Within r2SCAN, palladium monosilicide (Pnma) (MnP prototype, b < a < c setting, pure shear stress on (001) along [010], other strains free to relax) (remark: not checked against measurements; approximate; only a few wavevectors were tested) is found to have an ideal strength (true stress, limited by phonon instability) of 7.57 GPa and an engineering shear strain at the onset of instability of 17.4 %. Within r2SCAN, elemental ruthenium (P63/mmc) (sheared along [-12-10] on (10-11), cell otherwise free to relax) (remark: not checked against measurements; approximate; only a few wavevectors were tested) is found to have an ideal strength (true stress, limited by phonon instability) of 20.1 GPa and an engineering shear strain at the onset of instability of 11.4 %. Within r2SCAN, titanium(III) nitride (Fm-3m) (sheared along [11-2] on (111), cell otherwise free to relax) (remark: not checked against measurements; approximate; only a few wavevectors were tested) is found to have an ideal strength (true stress, limited by phonon instability) of 32.3 GPa and an engineering shear strain at the onset of instability of 16.3 %. Within r2SCAN, beryllium selenide (F-43m) (under uniaxial tension along [100], all other stress components relaxed) (remark: not checked against measurements; approximate; only a few wavevectors were tested) is found to have an ideal strength (true stress, limited by phonon instability) of 28.8 GPa and a critical engineering tensile strain εc for the first lattice instability of 28.3 %. Pt (Fm-3m) (in tension along [100], other stresses relaxed) was studied in r2SCAN (remark: not checked against measurements; a lower, probably false magnetic state was set aside; approximate; only a few wavevectors were tested), where its elastic-instability-limited theoretical strength (true stress) equals 8.31 GPa and its critical engineering tensile strain εc for the first lattice instability equals 6.0 %.